{"compound": "RhSF", "space_group": "P3m1, no. 156", "method": "r2SCAN+rVV10", "average Bader volume per Rh atom [Å³]": 13.9, "average Bader volume per S atom [Å³]": 18.5, "average Bader volume per F atom [Å³]": 12.3}
{"compound": "NiPt₅As", "space_group": "P4/mmm, no. 123", "method": "r2SCAN meta-GGA", "modulus of the Ni atomic spin moment with SO coupling [μ_B]": 1.18}
{"compound": "BaLaAs₂Se₆", "space_group": "P2₁/c, no. 14", "method": "r2SCAN+rVV10 shifted to the HSE06 gap", "calculated absorption onset relative to the band gap [eV]": 0.40, "absorption threshold for vertical transitions at α = 10 μm⁻¹ [eV]": 2.56, "linear absorption coefficient (direct transitions, 589 nm) [per μm]": 0.22, "photovoltaic efficiency limit of a 0.5 μm film from direct optical transitions [%]": 15.5}
{"compound": "Cs₂ThI₂Br₄", "space_group": "I4/mmm, no. 139", "method": "r2SCAN+rVV10", "Vzz at the Cs nucleus [×10²¹ V/m²]": 1.36, "EFG asymmetry parameter η at the Cs site": 0.00, "Cs quadrupolar coupling magnitude [MHz]": 0.113, "maximum cesium nuclear quadrupole resonance (NQR) frequency [MHz]": 0.024, "Vzz at the Th nucleus [×10²¹ V/m²]": 13.7, "EFG asymmetry parameter η at the Th site": 0.00}